Q: What does WC give for SrCaScAgTe$_4$ [P2/m] (remark: doubtful: it includes the strain energy of another functional's geometry)?
A: The ΔH$_{mix}$ relative to Ca$_2$ScAgTe$_4$ (P2/m) and Sr$_2$ScAgTe$_4$ (P2/m) is -10.84 meV/atom.